Computed values

## Bi₂RhCo (space group Pmm2)
r2SCAN+rVV10 results
exfoliation energy (E_exf): 38.0 meV/Å^2

## Bi₂Sb₂TeSe₅ (space group P2₁/m)
r2SCAN+rVV10 results
exfoliation energy (E_exf): 15.6 meV/Å^2

## Ni2O(OH)2 (space group R-3m)
r2SCAN+U+rVV10 results
exfoliation energy (E_exf): 44.0 meV/Å^2

## Sn₄GeS₁₀ (space group R3̄m)
r2SCAN+rVV10 results
exfoliation energy (E_exf): 7.6 meV/Å^2
ionisation energy of a free-standing layer: 6.78 eV
total magnetic moment per area of an isolated single layer: 0 μB per nm²
theoretical monolayer Eg,dir − Eg: 0.00 eV
theoretical band gap increase from bulk to freestanding monolayer: 0.17 eV

## Nb₂CuBr₂F₁₂ (space group P1̄)
rev-vdW-DF2 results
exfoliation energy (E_exf): 11.5 meV/Å^2
electron affinity (E_vac − E_CBM) of a single layer in vacuum: 7.69 eV

## W26S53 (space group Pm)
r2SCAN+D4 results
exfoliation energy (E_exf): 18.3 meV/Å^2
ionisation energy of a free-standing layer: 4.92 eV
total magnetic moment per area of an isolated single layer: 0 μB per nm²
theoretical band gap increase from bulk to freestanding monolayer: -0.08 eV
vacuum level difference across the freestanding monolayer: 0.06 eV